* Au₂Ag₃Zn₆(100) surface (No. 12), t_film = 6.2 Å: r2SCAN (remark: doubtful) electron work function 4.28 eV
* GeSbTe₃, free-standing 2D crystal: AM05 electron work function 4.83 eV